First-principles data

## Ca2Pd4SnGe3 in C222, Ga substituting for Ge (4-fold site), 1 in 9
r2SCAN results
cell parameter a: 6.047 angstrom
b-axis length: 6.059 angstrom
c: 10.66 angstrom
average nearest-neighbor distance at the 4-coordinate dopant site: 2.661 angstrom
ΔV/V (per-atom volumes): -0.183 %